Computed values

When a Ti5Sn(100) slab (Cmmm, No. 65) (8.0 Å slab) is calculated with DFT-PBEsol, the surface energy σ is 1.8 J m⁻².